Relaxed structures from a DFT study of an O vacancy near the interface of SiO2 on the polar faces of Al0.25Ga0.75N

They can include metastable forms and reference structures, such as a clean host or a free molecule. Learned potentials proposed many of the starting structures, and made any amorphous part.

A reaction's end (Al20Ga59H8N75O72Si33), relaxed in r2SCAN:
267
Lattice="11.4786 0 0 -0.4415 11.4701 0 0.8757 -0.6175 24.9292" pbc="T T T"
N 2.291 8.836 0.45
N 8.488 7.173 0.493
N 4.616 11.059 0.583
N 9.395 4.154 0.685
N 6.232 4.893 0.748
N 3.287 5.716 0.725
N 0.153 6.445 0.707
N 5.415 7.931 0.688
N 1.027 3.393 0.848
N 10.747 9.563 0.846
N 7.779 10.323 0.841
N 1.872 0.413 0.866
N 10.367 1.131 0.928
N 7.216 1.903 0.868
N 4.124 2.696 0.952
Ga 10.285 7.711 1.235
Ga 4.087 9.298 1.218
Ga 6.785 0.082 1.347
Ga 3.738 0.847 1.307
Ga 11.147 4.698 1.338
Ga 8.022 5.404 1.256
Ga 1.913 7.03 1.272
Ga 7.213 8.514 1.307
Al 1.045 10.065 1.284
Ga 9.006 2.39 1.404
Ga 2.778 3.974 1.431
Al 5.012 6.174 1.381
Al 9.479 10.854 1.438
Al 0.587 1.655 1.457
Ga 5.9 3.17 1.501
N 8.026 5.455 3.243
N 10.269 7.724 3.214
N 4.101 9.231 3.222
N 1.097 9.986 3.2
N 6.766 0.092 3.298
N 3.721 0.859 3.282
N 0.622 1.649 3.32
N 8.967 2.41 3.349
N 11.165 4.694 3.283
N 5 6.225 3.282
N 1.967 7.017 3.26
N 7.152 8.489 3.256
N 9.439 10.799 3.311
N 5.899 3.213 3.413
N 2.802 4.003 3.364
Ga 1.946 0.332 3.874
Ga 10.319 1.13 3.927
Ga 1.025 3.442 3.946
Ga 9.386 4.219 3.92
Al 6.311 4.983 3.924
Al 3.257 5.753 3.915
Ga 0.159 6.485 3.876
Ga 8.507 7.228 3.892
Al 5.417 7.994 3.87
Al 2.378 8.765 3.885
Ga 10.779 9.505 3.862
Ga 7.653 10.279 3.913
Ga 4.565 11.025 3.92
Ga 7.199 1.878 3.961
Ga 4.112 2.657 3.95
N 1.936 0.345 5.819
N 6.316 4.985 5.821
N 3.229 5.764 5.82
N 8.515 7.257 5.845
N 5.409 8.037 5.784
N 2.404 8.746 5.814
N 10.775 9.517 5.811
N 10.314 1.125 5.863
N 7.176 1.849 5.894
N 4.102 2.656 5.893
N 0.99 3.454 5.876
N 9.436 4.232 5.866
N 0.184 6.455 5.852
N 7.615 10.32 5.869
N 4.589 11.015 5.889
Ga 8.965 2.416 6.433
Al 1.925 6.992 6.427
Ga 9.427 10.787 6.434
Al 6.756 0.098 6.479
Ga 3.691 0.846 6.491
Ga 0.621 1.631 6.462
Ga 5.885 3.198 6.489
Ga 2.771 3.968 6.468
Al 11.178 4.701 6.457
Ga 8.072 5.476 6.518
Ga 5.005 6.261 6.515
Ga 10.298 7.745 6.451
Ga 7.17 8.519 6.498
Al 4.138 9.264 6.465
Ga 1.059 10.039 6.456
N 8.95 2.414 8.345
N 11.181 4.664 8.345
N 1.93 6.973 8.33
N 6.751 0.123 8.373
N 0.658 1.584 8.402
N 5.848 3.244 8.444
N 2.796 3.93 8.408
N 10.272 7.764 8.396
N 4.18 9.242 8.387
N 1.075 10.103 8.423
N 9.442 10.778 8.37
N 3.661 0.892 8.452
N 8.026 5.462 8.472
N 5.057 6.269 8.517
N 7.133 8.504 8.465
Ga 10.299 1.14 8.897
Ga 0.12 6.463 8.937
Ga 2.383 8.768 8.939
Ga 7.192 1.924 9.014
Al 4.104 2.686 8.951
Ga 9.404 4.179 9.017
Ga 3.271 5.696 9.046
Ga 10.785 9.529 9.037
Ga 7.656 10.308 8.993
Ga 4.561 11.057 9.047
Al 1.946 0.375 9.071
Ga 1.022 3.383 9.063
Al 6.312 4.965 9.138
Ga 8.504 7.259 9.108
Al 5.435 8.031 9.182
N 10.269 1.188 10.775
N 4.066 2.734 10.788
N 9.415 4.12 10.931
N 0.159 6.478 10.856
N 2.37 8.691 10.883
N 7.722 10.349 10.911
N 7.228 1.936 10.959
N 0.97 3.272 11.028
N 3.205 5.727 11.037
N 10.838 9.553 11.021
N 4.539 11.041 11.036
N 1.959 0.39 11.054
N 6.307 4.945 11.098
N 8.52 7.269 11.051
Al 1.874 6.955 11.202
N 5.384 8.117 11.201
Ga 9.517 10.883 11.396
Ga 3.798 1.01 11.533
Al 8.99 2.379 11.534
Ga 11.188 4.669 11.517
Ga 6.807 0.139 11.553
Al 0.459 1.484 11.59
Ga 5.803 3.096 11.576
Ga 1.163 10.035 11.608
Ga 2.733 3.89 11.671
Ga 8.148 5.428 11.659
Ga 10.322 7.733 11.707
Al 3.957 9.355 11.692
Ga 4.986 6.238 11.813
Ga 7.291 8.629 11.76
O 11.3 0.496 13.018
O 5.051 1.965 13.029
O 2.735 9.761 13.132
O 9.223 2.054 13.22
H 2.795 3.788 13.19
H 10.525 7.753 13.218
O 6.99 -0.015 13.324
O 11.392 5.127 13.257
O 8.687 5.281 13.373
O 7.908 9.173 13.434
O 5.011 6.036 13.639
H 11.488 9.273 13.845
H 0.197 9.992 13.938
Si 9.998 0.871 14.018
Si 7.675 10.63 14.139
Si 10.081 5.228 14.175
Si 5.197 2.252 14.642
O 3.262 7.671 14.615
Si 3.046 9.261 14.697
O 6.381 3.39 14.757
O 4.46 9.978 14.921
Si 4.149 6.348 14.966
O 3.727 2.703 15.147
O 10.122 3.959 15.171
O 3.011 5.218 15.249
O 10.12 6.523 15.184
O 10.672 1.42 15.398
O 5.58 0.993 15.563
O 1.147 3.227 15.619
O 6.939 10.5 15.606
Si 2.678 3.736 15.811
Si 11.061 2.914 15.936
O 7.769 5.564 15.896
O 1.954 9.546 15.859
Si 5.388 10.899 15.87
Si 7.124 4.051 16.052
O 5.059 6.585 16.329
Si 8.967 6.644 16.293
O 8.664 8.242 16.528
O 10.96 9.626 16.65
O 8.126 2.971 16.723
O 5.919 4.255 17.123
Si 1.007 9.378 17.184
O 2.924 3.764 17.388
Si 9.509 9.366 17.354
O 4.864 10.554 17.355
O 10.627 3.014 17.511
O 8.661 10.725 17.627
Si 5.594 5.751 17.653
O 9.486 6.157 17.749
O 1.104 7.918 17.927
Si 9.082 2.934 18.045
O 1.451 10.525 18.261
O 6.927 6.248 18.487
Si 3.125 4.593 18.739
O 4.38 5.623 18.701
Si 8.493 0.015 18.948
O 8.9 1.565 18.861
Si 8.441 5.749 18.921
O 9.91 8.889 18.856
Si 4.94 10.995 18.907
O 8.6 4.135 19.041
O 1.829 5.525 18.997
O 6.918 -0.097 19.141
O 4.503 0.877 19.13
Si 1.394 7.052 19.296
Si 1.698 -0.38 19.783
O 3.414 3.421 19.799
O 4.466 9.712 19.801
O 2.109 1.172 19.976
O 2.615 7.801 20.043
Si 3.596 1.845 20.082
Si 9.968 9.822 20.193
O 11.204 10.853 20.207
O 8.911 6.464 20.288
O 11.582 6.877 20.282
O 8.668 10.762 20.264
Si 3.285 9.101 20.735
O 2.167 10.266 20.832
Si 10.187 7.105 21.061
O 10.039 8.697 21.331
O 4.344 1.895 21.509
O 5.793 -0.26 22.078
O 3.655 8.662 22.261
Si 5.253 1.153 22.595
O 10.102 6.444 22.571
O 5.343 4.171 23.241
O 1.553 7.311 23.24
O 6.158 8.63 23.154
O 11.481 4.27 23.286
O 2.75 4.7 23.345
O 6.451 1.928 23.373
O 10.198 1.911 23.381
O 8.777 4.097 23.38
O 7.399 6.248 23.4
O 1.55 0.878 23.493
O 4.683 6.6 23.539
Ga 6.018 10.367 23.521
O 8.204 -0.566 23.564
O 8.739 8.324 23.572
Si 2.696 8.379 23.557
O 10.339 10.346 23.611
O 4.134 0.642 23.735
Ga 7.017 3.712 23.73
Ga 1.187 5.572 23.681
Si 8.956 6.738 23.682
O 1.996 9.86 23.674
Si 10.207 3.456 23.796
Si 6.15 7.232 23.839
Ga 11.283 0.589 23.876
Si 4.201 5.07 23.852
Si 2.716 -0.058 24.034
Si 8.867 9.854 23.997
H 8.052 1.259 24.771
H 1.934 2.766 24.752
H 11.569 9.038 24.754
H 5.091 2.125 24.867

A reaction's end (Al20Ga59H8N75O72Si33), relaxed in r2SCAN:
267
Lattice="11.4786 0 0 -0.4415 11.4701 0 0.8757 -0.6175 24.9292" pbc="T T T"
N 2.29 8.835 0.447
N 8.487 7.172 0.492
N 4.615 11.058 0.583
N 9.394 4.153 0.684
N 6.231 4.892 0.747
N 3.285 5.714 0.723
N 0.151 6.444 0.704
N 5.414 7.928 0.686
N 1.025 3.392 0.847
N 10.746 9.562 0.844
N 7.777 10.321 0.84
N 1.87 0.411 0.864
N 10.365 1.13 0.927
N 7.214 1.902 0.867
N 4.122 2.695 0.952
Ga 10.284 7.71 1.233
Ga 4.086 9.296 1.216
Ga 6.783 0.081 1.346
Ga 3.736 0.846 1.305
Ga 11.145 4.697 1.337
Ga 8.021 5.403 1.253
Ga 1.911 7.029 1.269
Ga 7.211 8.512 1.305
Al 1.044 10.063 1.282
Ga 9.004 2.389 1.403
Ga 2.776 3.973 1.43
Al 5.01 6.172 1.379
Al 9.477 10.853 1.435
Al 0.585 1.654 1.455
Ga 5.899 3.169 1.5
N 8.023 5.452 3.241
N 10.267 7.723 3.213
N 4.097 9.229 3.22
N 1.094 9.985 3.2
N 6.763 0.09 3.297
N 3.718 0.858 3.281
N 0.619 1.648 3.319
N 8.964 2.409 3.347
N 11.162 4.693 3.282
N 4.997 6.223 3.28
N 1.965 7.016 3.258
N 7.149 8.488 3.255
N 9.436 10.797 3.309
N 5.896 3.212 3.412
N 2.799 4.002 3.363
Ga 1.942 0.331 3.874
Ga 10.316 1.129 3.925
Ga 4.11 2.656 3.949
Ga 1.022 3.44 3.945
Ga 9.383 4.217 3.919
Al 6.308 4.981 3.923
Al 3.254 5.752 3.913
Ga 0.157 6.483 3.874
Ga 8.504 7.226 3.888
Al 5.413 7.993 3.867
Al 2.375 8.764 3.884
Ga 10.776 9.504 3.861
Ga 7.651 10.277 3.91
Ga 4.561 11.023 3.917
Ga 7.197 1.878 3.959
N 1.931 0.345 5.819
N 6.312 4.984 5.82
N 3.225 5.763 5.819
N 8.511 7.253 5.841
N 5.402 8.035 5.781
N 2.399 8.744 5.812
N 10.77 9.516 5.811
N 10.31 1.124 5.861
N 7.174 1.849 5.893
N 4.098 2.655 5.891
N 0.986 3.452 5.876
N 9.433 4.229 5.866
N 0.181 6.454 5.851
N 7.61 10.318 5.868
N 4.583 11.013 5.885
Ga 8.963 2.413 6.436
Al 1.921 6.992 6.427
Ga 10.293 7.742 6.447
Ga 9.421 10.787 6.431
Al 6.748 0.099 6.472
Ga 3.687 0.846 6.488
Ga 0.614 1.63 6.463
Ga 5.882 3.197 6.488
Ga 2.768 3.967 6.466
Al 11.175 4.7 6.456
Ga 8.069 5.473 6.517
Ga 5 6.259 6.514
Ga 7.164 8.513 6.49
Al 4.132 9.262 6.465
Ga 1.055 10.038 6.454
N 11.176 4.664 8.343
N 1.925 6.974 8.331
N 6.739 0.126 8.363
N 3.655 0.892 8.449
N 0.65 1.584 8.405
N 8.951 2.409 8.35
N 5.844 3.242 8.443
N 2.793 3.929 8.407
N 10.265 7.761 8.392
N 4.172 9.241 8.387
N 1.068 10.102 8.423
N 9.431 10.778 8.37
N 8.022 5.458 8.471
N 5.051 6.265 8.516
N 7.124 8.494 8.455
Ga 10.296 1.137 8.911
Ga 0.116 6.462 8.937
Ga 2.375 8.768 8.945
Ga 7.189 1.923 9.013
Al 4.1 2.685 8.951
Ga 9.402 4.178 9.018
Ga 3.265 5.695 9.048
Ga 10.776 9.525 9.025
Ga 7.634 10.302 8.967
Ga 4.553 11.056 9.044
Al 1.94 0.376 9.068
Ga 1.018 3.385 9.061
Al 6.308 4.962 9.138
Ga 8.499 7.256 9.106
Al 5.427 8.027 9.18
N 10.269 1.167 10.802
N 4.064 2.732 10.789
N 9.415 4.116 10.932
N 0.152 6.481 10.855
N 2.354 8.697 10.895
N 7.682 10.335 10.88
N 1.957 0.39 11.045
N 7.23 1.936 10.958
N 0.968 3.279 11.021
N 3.199 5.73 11.039
N 10.816 9.555 11.011
N 4.534 11.042 11.031
N 6.305 4.943 11.098
N 8.517 7.266 11.05
Al 1.866 6.956 11.211
N 5.376 8.113 11.198
Ga 9.463 10.854 11.341
Ga 6.795 0.14 11.545
Ga 3.793 1.006 11.529
Al 8.989 2.377 11.545
Ga 11.185 4.67 11.519
Al 0.472 1.497 11.607
Ga 5.802 3.094 11.577
Ga 1.139 10.044 11.59
Ga 2.731 3.89 11.672
Ga 8.147 5.424 11.661
Ga 10.316 7.734 11.711
Al 3.953 9.357 11.701
Ga 4.982 6.235 11.813
Ga 7.278 8.622 11.751
O 5.062 1.969 13.031
O 11.418 0.635 13.093
O 2.805 9.758 13.148
O 9.238 2.079 13.231
H 2.794 3.78 13.191
H 10.552 7.783 13.219
O 7.023 -0.003 13.31
O 11.398 5.139 13.255
O 8.697 5.289 13.374
O 7.946 9.192 13.4
O 5.02 6.033 13.637
H 11.578 9.357 13.739
H 0.258 10.088 13.814
Si 10.055 0.915 14.017
Si 7.721 10.648 14.113
Si 10.09 5.237 14.179
Si 5.211 2.244 14.646
O 3.266 7.656 14.632
Si 3.088 9.251 14.71
O 6.394 3.383 14.773
Si 4.162 6.337 14.969
O 4.516 9.93 14.964
O 3.74 2.688 15.158
O 10.14 3.975 15.182
O 3.029 5.202 15.248
O 10.124 6.536 15.183
O 10.64 1.437 15.448
O 5.596 0.974 15.55
O 1.158 3.221 15.63
O 6.995 10.516 15.586
Si 2.691 3.724 15.817
O 7.782 5.563 15.902
O 1.972 9.549 15.851
Si 5.441 10.889 15.874
Si 11.069 2.928 15.958
Si 7.139 4.048 16.065
O 5.076 6.576 16.328
Si 8.978 6.647 16.3
O 8.675 8.245 16.542
O 10.972 9.629 16.646
O 8.144 2.975 16.74
O 5.936 4.253 17.138
Si 1.022 9.38 17.175
O 2.938 3.764 17.394
Si 9.523 9.371 17.362
O 4.946 10.562 17.372
O 10.645 3.05 17.533
O 8.668 10.724 17.646
Si 5.609 5.752 17.657
O 9.498 6.155 17.754
O 1.117 7.919 17.921
Si 9.101 2.946 18.063
O 1.469 10.525 18.254
O 6.941 6.255 18.491
Si 3.141 4.598 18.741
O 4.393 5.631 18.703
Si 5.42 -0.467 18.924
O 8.937 1.572 18.875
Si 8.452 5.755 18.928
O 9.938 8.896 18.861
Si 8.52 0.024 18.971
O 1.845 5.53 18.998
O 4.524 0.877 19.131
O 8.607 4.142 19.059
O 6.946 -0.071 19.191
Si 1.407 7.058 19.293
Si 1.722 -0.373 19.774
O 3.439 3.428 19.802
O 4.495 9.712 19.804
O 2.125 1.182 19.957
O 2.624 7.816 20.038
Si 3.613 1.849 20.077
Si 9.997 9.825 20.201
O 11.234 10.855 20.212
O 8.923 6.477 20.291
O 11.597 6.876 20.281
O 8.701 10.768 20.282
Si 3.305 9.108 20.732
O 2.2 10.286 20.825
Si 10.204 7.108 21.064
O 10.069 8.7 21.338
O 4.349 1.893 21.511
O 5.791 -0.263 22.082
O 3.661 8.663 22.261
Si 5.254 1.152 22.598
O 10.111 6.444 22.573
O 5.343 4.168 23.241
O 1.556 7.31 23.236
O 6.161 8.628 23.155
O 11.483 4.266 23.285
O 2.75 4.699 23.343
O 6.453 1.925 23.376
O 10.195 1.909 23.38
O 8.778 4.097 23.379
O 7.401 6.247 23.398
O 1.549 0.878 23.492
O 4.684 6.598 23.537
Ga 6.018 10.365 23.523
O 8.203 -0.567 23.564
O 8.742 8.323 23.567
Si 2.697 8.379 23.553
O 10.339 10.346 23.613
O 4.133 0.643 23.737
Ga 7.017 3.71 23.728
Ga 1.186 5.571 23.678
Si 8.959 6.737 23.679
O 1.996 9.86 23.669
Si 10.206 3.455 23.795
Si 4.201 5.068 23.85
Si 6.151 7.229 23.837
Ga 11.282 0.589 23.874
Si 2.715 -0.059 24.031
Si 8.866 9.852 23.995
H 8.05 1.258 24.77
H 1.932 2.765 24.751
H 11.567 9.037 24.752
H 5.088 2.125 24.868

A reaction's end (Al20Ga59H8N75O72Si33), relaxed in r2SCAN:
267
Lattice="11.4786 0 0 -0.4415 11.4701 0 0.8757 -0.6175 24.9292" pbc="T T T"
N 2.292 8.835 0.448
N 8.489 7.172 0.492
N 4.617 11.057 0.584
N 9.396 4.153 0.684
N 6.233 4.891 0.747
N 3.288 5.714 0.724
N 0.154 6.444 0.705
N 5.416 7.928 0.687
N 1.027 3.392 0.848
N 10.749 9.561 0.845
N 7.78 10.321 0.841
N 1.873 0.412 0.864
N 10.368 1.129 0.928
N 7.217 1.901 0.868
N 4.125 2.695 0.952
Ga 10.286 7.71 1.234
Ga 4.088 9.296 1.217
Ga 6.786 0.081 1.347
Ga 3.738 0.845 1.306
Ga 11.147 4.697 1.338
Ga 8.023 5.403 1.254
Ga 1.914 7.029 1.27
Ga 7.213 8.512 1.306
Al 1.046 10.063 1.283
Ga 9.006 2.389 1.404
Ga 2.779 3.973 1.43
Al 5.012 6.171 1.379
Al 9.479 10.852 1.436
Al 0.588 1.654 1.456
Ga 5.901 3.168 1.5
N 8.026 5.452 3.242
N 10.269 7.723 3.213
N 4.1 9.229 3.22
N 1.097 9.985 3.2
N 6.766 0.09 3.298
N 3.72 0.858 3.282
N 0.621 1.648 3.32
N 8.967 2.409 3.348
N 11.164 4.693 3.283
N 4.999 6.222 3.281
N 1.967 7.016 3.259
N 7.151 8.487 3.256
N 9.439 10.797 3.31
N 5.899 3.211 3.413
N 2.801 4.001 3.363
Ga 1.945 0.331 3.874
Ga 10.319 1.128 3.926
Ga 4.112 2.656 3.949
Ga 1.025 3.44 3.946
Ga 9.385 4.216 3.92
Al 6.311 4.981 3.924
Al 3.256 5.752 3.914
Ga 0.159 6.483 3.875
Ga 8.507 7.225 3.889
Al 5.416 7.992 3.868
Al 2.377 8.763 3.884
Ga 10.778 9.504 3.862
Ga 7.653 10.277 3.912
Ga 4.564 11.023 3.917
Ga 7.199 1.877 3.96
N 1.934 0.344 5.82
N 6.315 4.984 5.821
N 3.227 5.762 5.819
N 8.514 7.253 5.842
N 5.405 8.035 5.782
N 2.402 8.744 5.813
N 10.773 9.516 5.812
N 10.313 1.123 5.862
N 7.176 1.849 5.894
N 4.101 2.655 5.891
N 0.989 3.451 5.876
N 9.435 4.229 5.867
N 0.183 6.454 5.851
N 7.613 10.318 5.869
N 4.586 11.013 5.886
Ga 8.966 2.413 6.436
Al 1.923 6.991 6.428
Ga 10.296 7.742 6.449
Ga 9.425 10.786 6.434
Al 6.752 0.098 6.473
Ga 3.689 0.846 6.489
Ga 0.617 1.63 6.464
Ga 5.885 3.197 6.489
Ga 2.77 3.967 6.467
Al 11.177 4.699 6.456
Ga 8.071 5.473 6.518
Ga 5.003 6.259 6.514
Ga 7.167 8.513 6.492
Al 4.135 9.262 6.465
Ga 1.057 10.038 6.455
N 11.179 4.664 8.344
N 1.928 6.973 8.33
N 6.743 0.125 8.365
N 3.658 0.892 8.45
N 0.653 1.583 8.406
N 8.953 2.409 8.351
N 5.847 3.242 8.443
N 2.795 3.929 8.407
N 10.269 7.762 8.394
N 4.176 9.241 8.387
N 1.071 10.102 8.423
N 9.435 10.777 8.372
N 8.025 5.458 8.472
N 5.054 6.266 8.517
N 7.127 8.494 8.457
Ga 10.3 1.137 8.911
Ga 0.118 6.462 8.937
Ga 2.379 8.767 8.944
Ga 7.192 1.923 9.014
Al 4.103 2.685 8.951
Ga 9.405 4.177 9.019
Ga 3.268 5.695 9.048
Ga 10.781 9.525 9.03
Ga 7.639 10.302 8.97
Ga 4.556 11.056 9.045
Al 1.943 0.375 9.07
Ga 1.021 3.385 9.062
Al 6.311 4.962 9.139
Ga 8.502 7.256 9.107
Al 5.43 8.027 9.181
N 10.272 1.169 10.801
N 4.067 2.733 10.788
N 9.417 4.116 10.933
N 0.155 6.48 10.856
N 2.359 8.695 10.891
N 7.688 10.336 10.884
N 1.961 0.39 11.046
N 7.232 1.936 10.958
N 0.971 3.278 11.022
N 3.202 5.729 11.038
N 10.823 9.555 11.018
N 4.536 11.041 11.033
N 6.307 4.943 11.099
N 8.519 7.266 11.051
Al 1.869 6.955 11.209
N 5.379 8.114 11.199
Ga 9.471 10.856 11.346
Ga 6.799 0.14 11.547
Ga 3.796 1.008 11.53
Al 8.992 2.377 11.545
Ga 11.188 4.669 11.52
Al 0.474 1.495 11.607
Ga 5.804 3.094 11.577
Ga 1.149 10.043 11.599
Ga 2.733 3.89 11.671
Ga 8.15 5.424 11.661
Ga 10.32 7.733 11.712
Al 3.954 9.357 11.698
Ga 4.984 6.235 11.813
Ga 7.282 8.623 11.753
O 5.061 1.968 13.03
O 11.411 0.626 13.09
O 2.78 9.762 13.142
O 9.238 2.077 13.232
H 2.797 3.783 13.19
H 10.549 7.771 13.22
O 7.022 -0.001 13.312
O 11.399 5.136 13.257
O 8.697 5.288 13.373
O 7.942 9.191 13.405
O 5.017 6.032 13.638
H 11.545 9.345 13.789
H 0.226 10.077 13.851
Si 10.052 0.912 14.018
Si 7.715 10.648 14.117
Si 10.09 5.236 14.179
Si 5.208 2.248 14.644
O 3.265 7.662 14.619
Si 3.076 9.256 14.703
O 6.392 3.385 14.767
O 4.501 9.944 14.945
Si 4.156 6.342 14.967
O 3.737 2.696 15.153
O 10.138 3.975 15.183
O 3.021 5.21 15.249
O 10.124 6.535 15.183
O 10.641 1.436 15.447
O 5.59 0.979 15.551
O 1.155 3.223 15.632
O 6.982 10.513 15.587
Si 2.688 3.729 15.816
O 7.777 5.568 15.898
O 1.97 9.548 15.854
Si 5.428 10.892 15.868
Si 11.066 2.928 15.958
Si 7.135 4.053 16.06
O 5.068 6.584 16.327
Si 8.975 6.649 16.297
O 8.673 8.247 16.537
O 10.971 9.63 16.646
O 8.139 2.98 16.736
O 5.93 4.258 17.131
Si 1.02 9.38 17.177
O 2.939 3.764 17.392
Si 9.521 9.372 17.358
O 4.923 10.558 17.362
O 10.639 3.048 17.533
O 8.668 10.728 17.639
Si 5.604 5.756 17.654
O 9.493 6.157 17.752
O 1.114 7.919 17.922
Si 9.094 2.947 18.061
O 1.465 10.525 18.256
O 6.936 6.258 18.488
Si 3.138 4.597 18.741
O 4.39 5.632 18.702
Si 5.409 -0.469 18.915
O 8.923 1.573 18.871
Si 8.447 5.757 18.925
O 9.931 8.896 18.858
Si 8.513 0.024 18.962
O 1.841 5.528 18.997
O 4.52 0.878 19.126
O 8.601 4.144 19.057
O 6.938 -0.08 19.173
Si 1.404 7.056 19.293
Si 1.716 -0.374 19.776
O 3.435 3.427 19.801
O 4.485 9.713 19.8
O 2.123 1.18 19.962
O 2.622 7.812 20.039
Si 3.611 1.848 20.076
Si 9.99 9.827 20.197
O 11.226 10.858 20.208
O 8.918 6.479 20.289
O 11.592 6.877 20.28
O 8.692 10.768 20.275
Si 3.299 9.107 20.731
O 2.19 10.28 20.827
Si 10.2 7.11 21.061
O 10.063 8.702 21.334
O 4.351 1.892 21.507
O 5.794 -0.264 22.081
O 3.661 8.663 22.259
Si 5.256 1.151 22.596
O 10.109 6.445 22.57
O 5.344 4.168 23.241
O 1.557 7.31 23.237
O 6.161 8.628 23.155
O 11.484 4.268 23.286
O 2.751 4.699 23.344
O 6.455 1.925 23.375
O 10.198 1.909 23.381
O 8.779 4.097 23.38
O 7.402 6.247 23.398
O 1.551 0.878 23.493
O 4.685 6.598 23.538
Ga 6.02 10.365 23.523
O 8.206 -0.567 23.565
O 8.742 8.323 23.568
Si 2.699 8.379 23.554
O 10.341 10.345 23.614
O 4.135 0.642 23.735
Ga 7.019 3.71 23.729
Ga 1.188 5.571 23.679
Si 8.959 6.737 23.679
O 1.998 9.86 23.671
Si 10.208 3.455 23.795
Si 6.152 7.229 23.838
Ga 11.284 0.588 23.875
Si 4.202 5.068 23.85
Si 2.717 -0.059 24.032
Si 8.868 9.852 23.996
H 8.053 1.257 24.771
H 1.934 2.765 24.751
H 11.57 9.037 24.753
H 5.091 2.124 24.867
